Q: What does GGA-PBEsol give for Ga2In2As2PSb (P2)?
A: The ΔHf is -0.18 eV/atom.

Task: estimate the r²SCAN result for Mo6SiAs (Pm-3, #200).
Answer: resistivity ρ at 300 K 15.0 μΩ·cm

Task: estimate the DD-r²SCANH result for BaHfAs2O8 (C2/m, #12) (on the lattice of BaHfP2O8).
Answer: computed band gap 8.00 eV

Q: What does r²SCAN give for CaYIr4 (F-43m) (+3% biaxial strain in the (001) plane)?
A: The average volume per atom is 18.3 Å3/atom.

Q: What does rev-vdW-DF2 give for BaCaNi2Si2 (P4mm, #99)?
A: The average volume per atom is 22.1 Å3/atom.

Task: estimate the r²SCAN+SOC result for Ta2HfW5 (Pmm2).
Answer: density of states within about 0.2 eV of the Fermi energy 0.865 states/eV per atom

Task: estimate the PET-MAD-S 1.6 (machine-learned potential) result for Ca2HgSSe2 (Cmc21, #36).
Answer: Voigt–Reuss–Hill shear modulus 11.62 GPa, isotropic Young's modulus in the Voigt–Reuss–Hill (VRH) scheme 31.89 GPa, Voigt-Reuss-Hill Poisson ratio ν_VRH 0.372, polycrystalline longitudinal elastic wave velocity vl 3.613 km s⁻¹, transverse acoustic velocity vT in polycrystalline form 1.630 km s⁻¹ and elastic Debye temperature θD 176.5 K

Q: What does DFT-LDA give for Na2MoF5 (P4/mmm) (remark: not the ground state)?
A: The computed band gap is 0.27 eV.

Q: What does MACE-MPA-0 (machine-learned potential) give for VRuGa (I4mm, #107)?
A: The wavenumber of the lowest-lying optical phonon at the Brillouin zone centre (negative if imaginary) is 158.1 cm^-1.

Q: What does GGA-PBEsol give for NaAlSe2 (R3m, #160)?
A: The ΔHf is -0.99 eV/atom.

Q: What does GGA-PBEsol give for Au2Al (Cmmm, #65)?
A: The wavenumber of the lowest-lying optical phonon at the Brillouin zone centre (negative if imaginary) is -46.02 cm^-1.

Task: estimate the DFT-LDA result for CoGa2S4 (I-4, #82) (remark: doubtful: it includes the strain energy of another functional's geometry).
Answer: ΔHf -0.56 eV/atom

Q: What does BLYP give for Ti3N (R-3c, #167)?
A: The density of states within about 0.2 eV of the Fermi energy is 0.907 states/eV per atom.

Task: estimate the WC result for NbCd2Ag (P4/mmm, #123).
Answer: ΔHf 0.04 eV/atom

Task: estimate the HSE result for FeRhF6 (R-3, #148).
Answer: total magnetic moment per atom 0.62 μB/atom

Task: estimate the SevenNet-0 (machine-learned potential) result for MgLaScCd (F-43m, #216) (+1% uniaxial strain along [100]).
Answer: wavenumber of the lowest-lying optical phonon at the Brillouin zone centre (negative if imaginary) 76.99 cm^-1